With r²SCAN with semicore states, we obtain for a Zn atom (bonded to 4 O at 1.94 to 2.07 Å) (the higher in coupling of 2 such) in amorphous gallium-zinc oxide (1:5 Ga:Zn) (non-defective cell, melt-quench realization 4) (remark: such values missed their lab check; a learned potential made the glass) a C_Q(⁶⁷Zn) of 24.7 MHz.
With HSE06 on r²SCAN geometries, we obtain for a Zn atom (bonded to 5 O; 3.91 Å from the defect) at an O vacancy holding one H (charge -1; as H on metal; the missing O was bonded to 2 In and 2 Zn; nearest metals Zn at 2.1 Å, In at 2.2 Å, In at 2.3 Å, Zn at 2.8 Å and Zn at 3.0 Å) in amorphous indium-zinc oxide (1:3 In:Zn) (remark: such values missed their lab check; a learned potential made the glass; it may ionize in a larger cell; metals trap two of the electrons, and in HSE06 such forms are almost never as stable as charge +1) a C_Q(⁶⁷Zn) of -27.5 MHz.
Calculations on a Zn atom (bonded to 4 O at 1.92 to 2.09 Å) in amorphous gallium-zinc oxide (1:2 Ga:Zn) (non-defective cell, melt-quench realization 6) with r²SCAN with semicore states (remark: such values missed their lab check; a learned potential made the glass) yield a C_Q(⁶⁷Zn) of 36.8 MHz.
With LAK on r²SCAN geometries, we obtain for a Zn atom (bonded to 4 O; to 5 O without the defect; 2.28 Å from the defect) at an O vacancy holding two H (charge +2; as one H on metal and a hydroxyl; the missing O was bonded to 3 In and 1 Zn; nearest metals In at 2.0 Å, Zn at 2.3 Å, In at 2.4 Å, In at 2.8 Å and Zn at 2.8 Å) in amorphous In-Ga-Zn oxide (In:Ga:Zn = 2:1:3) (remark: such values missed their lab check; a learned potential made the glass) a C_Q(⁶⁷Zn) of -20.2 MHz.
Calculations on a Zn atom (bonded to 4 O; 3.67 Å from the defect) at interstitial H (charge -1; as H on metal; nearest metals Zn at 1.7 Å, Zn at 1.7 Å, Zn at 3.2 Å, Ga at 3.3 Å and Ga at 3.3 Å) in amorphous gallium-zinc oxide (1:1 Ga:Zn) with HSE06 on r²SCAN geometries (remark: such values missed their lab check; a learned potential made the glass; usually not the lowest form at this charge; the sign means little, as η is near 1) yield a C_Q(⁶⁷Zn) of -18.7 MHz.
With HSE06 on r²SCAN geometries, we obtain for a Zn atom (bonded to 4 O; 2.45 Å from the defect) at interstitial H (charge -1; as a hydroxyl; nearest metals Zn at 2.2 Å, Zn at 2.5 Å, Zn at 2.6 Å, In at 2.8 Å and In at 2.9 Å) in amorphous indium-zinc oxide (1:2 In:Zn) (remark: such values missed their lab check; a learned potential made the glass; it may ionize in a larger cell; metals trap two of the electrons, and in HSE06 such forms are almost never as stable as charge +1) a C_Q(⁶⁷Zn) of -24.4 MHz.
Calculations on a Zn atom (bonded to 4 O; to 5 O without the defect; 2.28 Å from the defect) at interstitial H (charge +1; as a hydroxyl; nearest metals Zn at 2.3 Å, Zn at 2.4 Å, Zn at 2.8 Å, Zn at 2.8 Å and Zn at 2.8 Å) in amorphous indium-zinc oxide (1:5 In:Zn) with LAK on r²SCAN geometries (remark: such values missed their lab check; a learned potential made the glass) yield a C_Q(⁶⁷Zn) of 27.4 MHz.
With LAK on r²SCAN geometries, we obtain for a Zn atom (bonded to 4 O; 2.53 Å from the defect) at an O vacancy holding two H (charge +2; as one H on metal and a hydroxyl; the missing O was bonded to 2 Ga and 1 Zn; nearest metals Ga at 1.8 Å, Ga at 1.9 Å, Zn at 2.6 Å, Zn at 3.2 Å and Ga at 3.4 Å) in amorphous In-Ga-Zn-O (In:Ga:Zn = 1:3:6) (remark: such values missed their lab check; a learned potential made the glass; the sign means little, as η is near 1) a C_Q(⁶⁷Zn) of -30.3 MHz.